HSE06 gives monoclinic MoTa2Ge2Si4 in C2 an electronic DOS in a window of about ±0.2 eV centered on the Fermi energy of 0.220 states/eV per atom. r2SCAN gives monoclinic Al6Cu2AgNi(010) in Cm (4.1 Å thick film) a vacuum work function of 4.61 eV. HSE06 predicts that a neutral vacant palladium site (site 5 of 5) in tetragonal ZnPd14Sc in P4/mmm (32-atom simulation cell, with respect to the elemental phases) (remark: doubtful: it includes the strain energy of another functional's geometry) has a formation energy of 1.29 eV. HSE06 gives As substituting for Te (site 3 of 4) in MgCd4SeTe4 in Cm (1 in 12) a theoretical largest eigenvalue gap in the neighborhood of the Fermi level of 1.569 eV and a theoretical gap between the highest occupied and lowest unoccupied levels of 0.000 eV.